First-principles data

crystal, case, method, remark, result
La-doped wurtzite Al₀.₇₅Sc₀.₂₅N with La on 16.7% of cation sites, "(0001) film, +1% epitaxial strain, one Al₂₈Sc₁₂La₈N₄₈ SQS supercell, single-domain state", LDA, not checked against measurements, elastic stiffness coefficient c11 (Voigt notation) 215 GPa; elastic stiffness coefficient c12 (Voigt notation) 130 GPa; elastic stiffness coefficient c13 (Voigt notation) 118 GPa; elastic stiffness coefficient c33 (Voigt notation) 185 GPa; elastic stiffness coefficient c44 (Voigt notation) 68 GPa
rock-salt MgO, "hydrogen interstitial defect, defect charge of -1", HSE06, -, d(H–Mg) for the 4 closest Mg atoms 1.76 angstrom; stretching force constant between hydrogen and each of its 4 nearest magnesium atoms 4.6 eV/Å²; d(H–O) for the 4 closest O atoms 2.08 angstrom; stretching force constant between hydrogen and each of its 4 nearest oxygen atoms 5.2 eV/Å²
"amorphous mixed oxide of indium, gallium and zinc in the atomic proportions 5:1:6", "H atom (neighbours In at 2.13 Å (which has 5 O), In at 2.17 Å (4 O), In at 2.17 Å (5 O); nearest O at 2.55 and 2.56 Å) at interstitial H (charge -1; as H on metal; nearest metals In at 2.1 Å, In at 2.2 Å, In at 2.2 Å, In at 2.9 Å and Zn at 2.9 Å)", r2SCAN, "such values missed their lab check, which had only other elements; a learned potential made the glass; usually not the lowest form at this charge", ²H quadrupole coupling C_Q (eQV_zz/h) -0.014 MHz; quadrupolar asymmetry 0.26
Ge-for-W substitution in a freestanding 2H-phase WSe₂ monolayer, -, HSE06, not checked against measurements, formation energy when neutral (from diamond-structure Ge and bcc W) 4.61 eV
In-Zn-O in the amorphous phase (In:Zn at. ratio 2:1), "O atom (bonded to 4 In; 2.46 Å from the defect) at interstitial H (charge -1; as H on metal; nearest metals In at 1.9 Å, In at 1.9 Å, In at 3.0 Å, In at 3.1 Å and In at 3.4 Å)", r2SCAN, such values missed their lab check; a learned potential made the glass; the structure isn't a minimum in HSE06; usually not the lowest form at this charge, ¹⁷O NMR quadrupolar coupling parameter C_Q -2.08 MHz; quadrupolar asymmetry 0.63
amorphous InGaZnO4 of low density (4.75 g/cm³), "O atom (bonded to 2 In, 1 Ga and 1 Zn at 1.86 to 2.31 Å), defect-free, quenched sample 5", r2SCAN with semicore states, such values missed their lab check; a learned potential made the glass, ¹⁷O NMR quadrupolar coupling parameter C_Q -1.95 MHz
bare Mo(110), "C atom (bonded to H, 2 C and Co, and to 2 Mo of the surface) of intact adsorbed CoCp2, coverage 0.89 per nm²", r2SCAN ΔSCF on r2SCAN+rVV10 geometries, "its lab check passed, but had no case like this; partly dissociated, with a bond stretched by over 18%", "C 1s BE (vs. E_F, one-point calibration to experiment) 284.85 eV"
In-doped wurtzite Al₀.₇₅Sc₀.₂₅N with In on 8.33% of cation sites, "stress-free, one Al₃₂Sc₁₂In₄N₄₈ SQS, homogeneous ferroelectric reversal along the path through the layered-hexagonal nonpolar reference", PBEsol, not checked against measurements, polarization reversal barrier 117.6 meV per formula unit; energy difference between the reversed and initial states at fixed dopant positions 8.2 meV per formula unit; P_s along c (ΔP/2) 116.2 μC/cm2
CHOH adsorbed on Ru/Si-terminated CsCl-type RuSi(110), -, RPBE//rev-vdW-DF2, the same calculation in rev-vdW-DF2 missed its lab check, formation energy w.r.t. CH₄(g) + H₂O(g) + H₂(g) 2.25 eV
hexagonal close-packed Os, -, r2SCAN+SOC + Boltzmann transport, -, electron-phonon resistivity at 295 K along [100] 9.56 μΩ cm; phonon-limited electrical resistivity along c at 295 K 6.27 μΩ cm; direction-averaged phonon-limited resistivity at 295 K 8.14 μΩ cm
polar orthorhombic Hf₀.₅Zr₀.₅O₂ (space group 29) with cation-site Sr at 9.38% and compensating O vacancies on 4.69% of the O sublattice, "zero pressure, one Zr₁₅Hf₁₄Sr₃O₆₁ SQS", r2SCAN+rVV10, not checked against measurements, average ion-clamped dielectric constant ε_∞ 4.69
the reaction SiI3CH3* → SiI2CH3* + I* on Si-terminated C49-TiSi2(021) (axes a < c < b), -, harmonic transition-state theory on RPBE//rev-vdW-DF2, -, "log10 of the reverse rate constant in s⁻¹ at 300 °C, per site at unit coverages 0.8; log10 of the reactive uptake coefficient per gas-surface collision at T = 300 °C -11.1"